Simulation summary

## Ag6InGa8 (R-3, rhombohedral), neutral Ga antisite on the Ag site (Ga_Ag), 30 atoms per supercell, pure elements as reference
HSE06 results
remark: doubtful: it includes the strain energy of another functional's geometry
formation energy: 0.3 eV

## Ir2Pt, film, in (010) orientation,, ca. 12 Å thick, outermost iridium exchanged for copper
HSEsol results
DOS within ~0.2 eV of E_F: 0.822 states/eV per atom

## FeSi (Pm-3m), Hf substituting for Fe, 1 in 16
optB88-vdW results
DOS within ~0.4 eV of E_F: 0.548 states/eV per atom
DOS spin polarization near E_F: 9.45 %
net spin magnetization integrated over the cell: 1.901 μ_B
largest local spin magnetic moment μ_spin: 0.266 μ_B

## MoAl4 (I4/m), (100) surface, 9.8 Å film
LDA results
DOS within ~0.2 eV of E_F: 0.610 states/eV per atom

## Sr2Ca2SbBiO (I4mm, tetragonal)
SevenNet-l3i5+D3(BJ) (machine-learned potential) results
c44: 13.98 GPa
Voigt-Reuss-Hill Poisson ratio ν_VRH: 0.308
longitudinal wave velocity of the polycrystalline aggregate: 3.815 km s⁻¹
shear sound speed (polycrystalline): 2.008 km s⁻¹
Θ_D (elastic): 221.0 K

## Ga7NAs6 (I-4m2, tetragonal), Al replacing Ga (Al_Ga) (site 2 of 4), 1 out of 14
PBEsol results
substitutional energy: -0.2 eV

## Ag3CuF8 (R-3m, rhombohedral), Au replacing Cu (Au_Cu), 1 out of 4
r²SCAN results
net spin magnetization integrated over the cell: 0.000 μ_B
largest local spin magnetic moment μ_spin: 1.089 μ_B

## CdZnS2 (Pmc21, orthorhombic)
evGW0@PBEsol results
calculated minimum vertical band gap: 2.661 eV

## (010)-oriented Pt5NiGe3 surface (Amm2, orthorhombic), 5.8-Å-thick slab
HISS results
calculated band gap E_g: 0.0 eV

## WCl3Br (C2/m)
HISS results
calculated energy gap between occupied and unoccupied states: 1.388 eV

## Zr2NiS4 (Cm, monoclinic)
PBEsol results
ΔE_f: -1.5 eV per atom

## In3Ga3Al2Sb8 (Cm, monoclinic), Pb replacing Ga (Pb_Ga) (site 1 of 3), 1 out of 9
r²SCAN results
remark: doubtful
substitutional energy: 0.8 eV